First-principles data

Calculations on C₃₀H₄₈O₂ in P1̄ with r²SCAN+rVV10 yield a hole mass along the a-axis of 2.4 m_e and a hole eff. mass (13° from [011]) of 33 m_e.
With r²SCAN, we obtain for EuMg₂Si₂ in I4/mmm a magnitude of C_Q(Mg) of 2.68 MHz, a maximum magnesium nuclear quadrupole resonance (NQR) frequency of 0.803 MHz, a main component V_zz of the EFG tensor at Si of 2.69 ×10²¹ V/m² and a silicon electric field gradient (EFG) asymmetry parameter of 0.00.
With r²SCAN+rVV10 shifted to the HSE06 gap, we obtain for LuOI in P4/nmm an ordinary refractive index at 589 nm of 2.28 and a refractive index n_c at 589 nm of 2.13.
Calculations on LiNpSe₂ in R3̄m with r²SCAN yield a calculated smallest direct band-gap energy E_g,dir of 0.67 eV and a calculated band gap in the presence of spin-orbit coupling of 0.15 eV.
With r²SCAN, we obtain for Cs2NaEuF6 in Fm-3m a calculated smallest direct band-gap energy E_g,dir of 0.96 eV.
With r²SCAN, we obtain for Ba₃Rh₂WO₉ in P6₃/mmc a dE_g/dP of 10.2 meV/GPa, a calculated bandgap volume deformation potential α_V of -1.47 eV, a calculated dE_g^dir/d ln V of -1.47 eV and a B of 144 GPa.
Calculations on CsRbZrF₆ in P3̄1c with r²SCAN yield an effective mass of conduction electrons within the a–b plane of 0.74 m_e and an electron effective mass along [001] of 0.67 m_e.
With r²SCAN, we obtain for Zr2Se3 in C2/c an elastic shear modulus of 47.7 GPa, an elastic modulus (E) of 119 GPa, a Poisson ratio of 0.25, a ρ of 6.02 g/cc, a B of 79.0 GPa and a universal anisotropy of 1.2.